Calculated properties

| Crystal | Space group | Case | Theory | Result |
|---|---|---|---|---|
| VTcSi4 | P21/m | - | DFT-r2SCAN | atomic volume 13 Å3/atom |
| BaLaPd2 | Pmmn | - | DFT-r2SCAN | atomic volume 28 Å3/atom |
| monoclinic CuO | - | (10-1) slab | r2SCAN+U+rVV10 | E$_{surf}$ 1.2 J m-2 |
| Sc$_2$NiGa$_2$ | Amm2, No. 38 | - | DFT-r2SCAN | formation energy per atom -0.6 eV per atom |